1. NiSi3P4 (I-42m): r²SCAN (remark: without LO-TO splitting) top zone-centre optical mode 507 cm⁻¹
2. monoclinic CaGeP₂S₆ (P2₁): r²SCAN+rVV10 (remark: without LO-TO splitting) top zone-centre optical mode 634 cm⁻¹